Calculated properties

Compound	Functional	Remark	X-ray absorption cross section at the first maximum of the sulfur K edge from the Bethe–Salpeter equation [Mb]
wurtz-stannite AgCd₂GaS₄	the Bethe-Salpeter equation for an X-ray absorption spectrum (on r²SCAN's bands)	at one of S's 3 sites	0.27